DFT results

According to rev-vdW-DF2, Cu(CH3C(O)CHC(CH2)O)(P(CH3)3) adsorbed on Cu(111) has a net Bader charge of the adsorbate of -0.34 e, a work function change upon adsorption at one adsorbate per 1.41 nm² of -1.11 eV and a largest harmonic frequency of the adsorbed species of 3082 1/cm.
At the rev-vdW-DF2 level, CH* on Co/Si-terminated CoSi2(110) shows a net Bader charge of the adsorbate of -1.61 e, a work function change upon adsorption at one adsorbate per 1.21 nm² of -0.20 eV and a largest harmonic frequency of the adsorbed species of 3021 1/cm.
According to rev-vdW-DF2, SiH2I2 adsorbed on Si-terminated tetragonal MoSi2(112) precovered with 16.9 Si per nm² (1.24 nm² cell) (remark: the surface itself rearranges; the layer rearranges into a lower form than its reference; the layer has a lower arrangement that the search missed) has a net Bader charge of the adsorbate of -0.03 e, a ΔWF on adsorption of -0.19 eV and a largest harmonic frequency of the adsorbed species of 2185 1/cm.
At the rev-vdW-DF2 level, BH3 adsorbed on Mo(110) precovered with 1.7 (CH3)3CN per nm² (1.75 nm² cell) shows a net Bader charge of the adsorbate of -0.75 e, a ΔWF on adsorption of -0.02 eV and a largest harmonic frequency of the adsorbed species of 2075 1/cm.
According to rev-vdW-DF2, atomic Rh adsorbed on Rh(211) has a net Bader charge of the adsorbate of -0.01 e, a work function change upon adsorption at one adsorbate per 1.07 nm² of -0.10 eV and a largest harmonic frequency of the adsorbed species of 176 1/cm.
At the r2SCAN+rVV10 level, MeOH adsorbed on hydroxylated rutile SnO2(110), with 4.7 terminal OH and 4.7 bridging OH per nm² (intact molecule, surface coverage 0.78 nm^-2) shows a net Bader charge of the adsorbate of 0.01 e and a vacuum level shift ΔE_vac due to adsorption of 0.07 eV.
According to rev-vdW-DF2, CH3C(C)CHC(CH3)CH2O(ads) on Ru(0001) has a net Bader charge of the adsorbate of -1.14 e, a work function change upon adsorption at one adsorbate per 1.02 nm² of -0.97 eV and a largest harmonic frequency of the adsorbed species of 2991 1/cm.
At the r2SCAN+rVV10 level, Hf(OMe)4 adsorbed on hydroxylated monoclinic HfO2(-111), with 2.3 terminal OH and 2.3 bridging OH per nm² (intact molecule, surface coverage 0.76 nm^-2) (remark: a bond of the surface opens) shows a net Bader charge of the adsorbate of 0.01 e and a vacuum level shift ΔE_vac due to adsorption of -0.65 eV.
At the r2SCAN+rVV10 level, 1,2,4-triazole adsorbed on TiN(111), with a full layer of O in the places of the next N, and H on one O in three (intact molecule, surface coverage 1.08 nm^-2) (remark: an idealized termination) shows a net Bader charge of the adsorbate of 0.04 e and an adsorbate-induced work-function shift, Δφ of 0.46 eV.
At the rev-vdW-DF2 level, Ni(CH2CHCH2)(CH2CHCH) adsorbed on Al/Ni-terminated NiAl(110) shows a net Bader charge of the adsorbate of -0.76 e, a work function change upon adsorption at one adsorbate per 0.94 nm² of -0.92 eV and a largest harmonic frequency of the adsorbed species of 3114 1/cm.
According to r2SCAN+rVV10, CoCp(CO)2 adsorbed on Ge(100)-(2×1), with one H on each dimer atom (intact molecule, surface coverage 0.78 nm^-2) has a net Bader charge of the adsorbate of -0.03 e and a vacuum level shift ΔE_vac due to adsorption of -0.15 eV.
According to r2SCAN+rVV10, H2S on AlN(0001) with 75% of top Al sites capped by OH and 25% by H2O (intact molecule, surface coverage 1.00 nm^-2) (remark: the slab has an unscreened polarization field; the surface is metastable, as it has a lower form) has a net Bader charge of the adsorbate of 0.01 e and a vacuum level shift ΔE_vac due to adsorption of 0.13 eV.
According to r2SCAN+rVV10, BuPO3H2 adsorbed on Si(100)-(2×1), with one H on each dimer atom (coverage 0.42 per nm², intact) has a net Bader charge of the adsorbate of -0.05 e and a vacuum level shift ΔE_vac due to adsorption of -0.17 eV.
According to rev-vdW-DF2, CFO adsorbed on Co(0001) has a net Bader charge of the adsorbate of -0.54 e, a work function change upon adsorption at one adsorbate per 0.85 nm² of 0.33 eV and a largest harmonic frequency of the adsorbed species of 1425 1/cm.
According to r2SCAN+rVV10, atomic O adsorbed on α-cristobalite SiO2(101) with 4.9 F per nm² (surface coverage 0.61 /nm²) (remark: a bond of the surface opens) has a net Bader charge of the adsorbate of -0.83 e, a vacuum level shift ΔE_vac due to adsorption of 0.04 eV and an absolute value of the Hirshfeld magnetic moment on the adsorbate of 0.00 Bohr magnetons.
According to rev-vdW-DF2, HCO adsorbed on Ir(111) with a precoverage of 5.8 CH nm⁻² (slab area 1.03 × 10⁻¹⁴ cm² per cell) has a net Bader charge of the adsorbate of -0.43 e, a ΔWF on adsorption of -0.02 eV and a largest harmonic frequency of the adsorbed species of 2923 1/cm.